Computed values

1. Y2GeO2 in I4/mmm: r2SCAN+rVV10 reflectance difference between polarizations at 633 nm 70 points
2. Ti3Li2O6 in Fddd: r2SCAN reflectance difference between polarizations at 633 nm 0 points, imaginary part of the interband dielectric function averaged over 800–2500 nm 6.1, volume-normalized absorption cross-section of a small spherical particle in water, averaged over λ = 700–1350 nm 32.69 μm² per μm³, volume-normalized absorption cross-section of a small spherical particle in water, averaged over λ = 400–700 nm 3.9 μm² per μm³
3. tetragonal WSi2: r2SCAN reflectance difference between polarizations at 633 nm 9 points, a* − b* 6.4
4. ZrSc2N3 in Immm: r2SCAN reflectance difference between polarizations at 633 nm 23 points, imaginary part of the interband dielectric function averaged over 800–2500 nm 0.8, volume-normalized absorption cross-section of a small spherical particle in water, averaged over λ = 700–1350 nm 31.7 μm² per μm³, volume-normalized absorption cross-section of a small spherical particle in water, averaged over λ = 400–700 nm 13.1 μm² per μm³
5. KBaCu2Te4 in I4mm: r2SCAN+rVV10 reflectance difference between polarizations at 633 nm 22 points, a* − b* 41.9
6. Au5Sr7 in C2/m: r2SCAN+rVV10 reflectance difference between polarizations at 633 nm 8 points, imaginary part of the interband dielectric function averaged over 800–2500 nm 29.6, volume-normalized absorption cross-section of a small spherical particle in water, averaged over λ = 700–1350 nm 6.1 μm² per μm³, volume-normalized absorption cross-section of a small spherical particle in water, averaged over λ = 400–700 nm 59.5 μm² per μm³
7. MoLa2N3 in Immm: r2SCAN reflectance difference between polarizations at 633 nm 18 points, imaginary part of the interband dielectric function averaged over 800–2500 nm 6.6, volume-normalized absorption cross-section of a small spherical particle in water, averaged over λ = 700–1350 nm 6.2 μm² per μm³, volume-normalized absorption cross-section of a small spherical particle in water, averaged over λ = 400–700 nm 20.4 μm² per μm³
8. Ta12Li3O31 in Pm: r2SCAN reflectance difference between polarizations at 633 nm 1 points, imaginary part of the interband dielectric function averaged over 800–2500 nm 0.0, volume-normalized absorption cross-section of a small spherical particle in water, averaged over λ = 700–1350 nm 0.308 μm² per μm³, volume-normalized absorption cross-section of a small spherical particle in water, averaged over λ = 400–700 nm 0.2 μm² per μm³
9. La4GeSbTe2 in P2/m: r2SCAN reflectance difference between polarizations at 633 nm 4 points, a* − b* -1.9
10. Y3Sr2Te6 in C2/m: r2SCAN+rVV10 reflectance difference between polarizations at 633 nm 0 points, imaginary part of the interband dielectric function averaged over 800–2500 nm 0.0, volume-normalized absorption cross-section of a small spherical particle in water, averaged over λ = 700–1350 nm 1.85 μm² per μm³, volume-normalized absorption cross-section of a small spherical particle in water, averaged over λ = 400–700 nm 4.8 μm² per μm³
11. CoCu2YBa2O7 in Pmmm: r2SCAN reflectance difference between polarizations at 633 nm 41 points, imaginary part of the interband dielectric function averaged over 800–2500 nm 0.6, volume-normalized absorption cross-section of a small spherical particle in water, averaged over λ = 700–1350 nm 21.0 μm² per μm³, volume-normalized absorption cross-section of a small spherical particle in water, averaged over λ = 400–700 nm 17.4 μm² per μm³
12. Tl2Cs4O in R-3m: r2SCAN reflectance difference between polarizations at 633 nm 8 points, imaginary part of the interband dielectric function averaged over 800–2500 nm 5.0, volume-normalized absorption cross-section of a small spherical particle in water, averaged over λ = 700–1350 nm 3.1 μm² per μm³, volume-normalized absorption cross-section of a small spherical particle in water, averaged over λ = 400–700 nm 30.4 μm² per μm³
13. VO2(M1): r2SCAN reflectance difference between polarizations at 633 nm 5 points, imaginary part of the interband dielectric function averaged over 800–2500 nm 14.9, volume-normalized absorption cross-section of a small spherical particle in water, averaged over λ = 700–1350 nm 21.4 μm² per μm³, volume-normalized absorption cross-section of a small spherical particle in water, averaged over λ = 400–700 nm 6.3 μm² per μm³
14. Li2Cs2As in I4/mmm: r2SCAN reflectance difference between polarizations at 633 nm 4 points
15. Ti3MgN4 in R-3m: r2SCAN reflectance difference between polarizations at 633 nm 39 points, imaginary part of the interband dielectric function averaged over 800–2500 nm 19.9, volume-normalized absorption cross-section of a small spherical particle in water, averaged over λ = 700–1350 nm 14.2 μm² per μm³, volume-normalized absorption cross-section of a small spherical particle in water, averaged over λ = 400–700 nm 18.8 μm² per μm³
16. Ba6Ti7Ta9O42 in Cm: r2SCAN reflectance difference between polarizations at 633 nm 1 points, imaginary part of the interband dielectric function averaged over 800–2500 nm 0.5, volume-normalized absorption cross-section of a small spherical particle in water, averaged over λ = 700–1350 nm 0.42 μm² per μm³, volume-normalized absorption cross-section of a small spherical particle in water, averaged over λ = 400–700 nm 0.3 μm² per μm³